{"formula": "β-Si3N4(0001) with 6.0 OH and 6.0 NH per nm²", "case": "N atom (in C8H25N4Ti; bonded to 2 C and Ti; one of 3 alike) of reacted Ti(NMe2)4 (turned into C8H25N4Ti (with H from the slab, on O)), coverage 0.67 per nm²", "xc": "HSE06 ΔSCF on r2SCAN+rVV10 geometries", "remark": "its lab check passed, but had no case like this; the surface is metastable, as it has a lower form; other products may be lower", "N 1s BE (vs. E_vac of the adsorbate-free surface, one-point calibration to experiment) [eV]": 402.94, "N 1s core-level shift with respect to the substrate line [eV]": 0.04}
{"formula": "F-terminated amorphous SiO2 (4.1 F nm⁻²)", "case": "N atom (bonded to 2 C and Hf, and to Si of the surface) of intact adsorbed Hf(NEtMe)4, coverage 0.69 per nm²", "xc": "r2SCAN ΔSCF on r2SCAN+rVV10 geometries", "remark": "its lab check passed, but had no case like this; one small patch, and a learned potential made the glass; the surface is metastable, as it has a lower form", "N 1s BE (vs. E_vac of the adsorbate-free surface, one-point calibration to experiment) [eV]": 404.76}
{"formula": "(001)-oriented monoclinic HfO2 after surface hydroxylation (7.6 × 10¹⁴ OH/cm² in bridging sites)", "case": "N atom (in C11H24HfN3; bonded to H, 2 C and Hf; donating an H bond to O) of reacted HfCp(NMe2)3 (turned into C11H24HfN3 (with H from the slab, on Hf and O)), coverage 0.95 per nm²", "xc": "HSE06 ΔSCF on r2SCAN+rVV10 geometries", "remark": "its lab check passed, but had no case like this; other products may be lower", "N 1s BE (vs. E_vac of the adsorbate-free surface, one-point calibration to experiment) [eV]": 405.05}
{"formula": "hydroxylated m-ZrO2(-111) surface with terminal OH, bridging OH and H2O coverages of 2.3, 2.3 and 2.3 nm⁻²", "case": "N atom (in C9H24HfN3; bonded to 2 C and Hf, and to Zr of the surface) of the adsorbed product of the step O-H* + Hf(NEtMe)4 → O-Hf(NEtMe)3* + HNEtMe, coverage 0.75 per nm²", "xc": "PBEsol ΔSCF on r2SCAN+rVV10 geometries", "remark": "its lab check passed, but had no case like this; the product may have lower forms", "N 1s BE (vs. E_vac of the adsorbate-free surface, one-point calibration to experiment) [eV]": 402.64}
{"formula": "AlN(10-10) with 1 ML of NH2 on Al and 1 ML of H on N (1 ML = one per top-layer atom of that element)", "case": "N atom (in C4H13N2Si; bonded to 2 C and Si; accepting an H bond from N; one of 2 alike) of the adsorbed product of the step N-H* + SiH(NMe2)3 → N-SiH(NMe2)2* + HNMe2, coverage 1.08 per nm²", "xc": "HSE06 ΔSCF on r2SCAN+rVV10 geometries", "remark": "its lab check passed, but had no case like this; the product may have lower forms", "N 1s BE (vs. E_vac of the adsorbate-free surface, one-point calibration to experiment) [eV]": 402.68, "N 1s core-level shift with respect to the substrate line [eV]": 1.74}
{"formula": "Cu(100) (clean surface)", "case": "N atom (in H8NSi3; bonded to 3 Si, and to Cu of the surface) of reacted trisilylamine (split into H8NSi3 (on Cu) and H (on Cu)), coverage 0.99 per nm²", "xc": "r2SCAN ΔSCF on r2SCAN+rVV10 geometries", "remark": "its lab check passed, but had no case like this; other products may be lower", "N 1s binding energy (referenced to the Fermi level, calibrated to one measured line) [eV]": 397.88}
{"formula": "TiN(100) (clean surface)", "case": "surface N atom (bonded to 5 Ti, and to Al of the adsorbate; level with the adsorbate-free surface's top heavy atom) beside the adsorbed product of the step AlMe2Cl → AlMeCl* + Me*, coverage 0.86 per nm²", "xc": "RPBE ΔSCF on r2SCAN+rVV10 geometries", "remark": "its lab check passed, but had no case like this; the program warned about the relaxation's electronic state; the product may have lower forms", "N 1s binding energy (referenced to the Fermi level, calibrated to one measured line) [eV]": 397.08, "N 1s core-level shift with respect to the substrate line [eV]": -0.14}
{"formula": "GaN(10-10) (clean surface)", "case": "surface N atom (bonded to Ga, and to C of the adsorbate; 1.9 Å above the adsorbate-free surface's top heavy atom) beside reacted W(CO)6 (split into C6O5W (on Ga and N) and O (on Ga)), coverage 1.01 per nm²", "xc": "HSE06 ΔSCF on r2SCAN+rVV10 geometries", "remark": "its lab check passed, but had no case like this; other products may be lower", "N 1s BE (vs. E_vac of the adsorbate-free surface, one-point calibration to experiment) [eV]": 403.21, "N 1s core-level shift with respect to the substrate line [eV]": 1.42}
{"formula": "clean NiSi(010) (Pnma setting, b the shortest axis)", "case": "N atom (bonded to C and Ta) of intact adsorbed Ta(NtBu)(NEt2)3, coverage 0.44 per nm²", "xc": "RPBE ΔSCF on r2SCAN+rVV10 geometries", "remark": "its lab check passed, but had no case like this; the thin slab distorts; the surface is metastable, as it has a lower form; a charge-transfer final state, so the main line may lie higher", "N 1s binding energy (referenced to the Fermi level, calibrated to one measured line) [eV]": 397.22}